Calculated properties

HSE06 on r2SCAN geometries predicts that an In atom (neighbours O at 2.11, 2.12, 2.12, 2.20, 2.26 and 2.34 Å; nearest metal In at 3.16 Å; 4.02 Å from the defect) at an O vacancy holding two H (charge +1; as one H on metal and a hydroxyl; the missing O was bonded to 1 In and 2 Ga; nearest metals Ga at 2.0 Å, Ga at 2.2 Å, In at 2.3 Å, Zn at 2.9 Å and Zn at 3.0 Å) in InGaZnO4 in the amorphous phase (remark: not checked against measurements; a learned potential made the glass; it may ionize in a larger cell; this method's Ga and In couplings were 30 to 70% too small in two measured radicals; the isotropic part lacks core polarization; this form is never the stable one in HSE06) has an isotropic hyperfine interaction with the indium-115 nucleus of 144 MHz, a smallest-magnitude principal value of the ¹¹⁵In hyperfine tensor of 142 MHz, a principal hyperfine parameter A_ii of ¹¹⁵In (second largest in magnitude) of 142 MHz and a principal ¹¹⁵In hyperfine coupling constant of greatest magnitude of 148 MHz.